Simulation summary

the gas-phase dissociative electron attachment e⁻ + SiCl3(Me-amd) → SiCl3⁻ + Me-amd, Me-amd: N,N'-dimethylacetamidinato by r2SCAN-D4//ωB97X-D3(BJ) (remark: not checked against measurements) → E$_{th}$ (thermochemical, 0 K) 1.29 eV